With DD-r²SCANH, we obtain for Ba2La2O5 [C2/m] a theoretical minimum direct band gap of 5.166 eV. With PET-OMat-S (machine-learned potential), we obtain for La2AsSe [P4/mmm] a lowest optical-branch frequency at the BZ center (negative for an imaginary mode) of 73.59 cm^-1.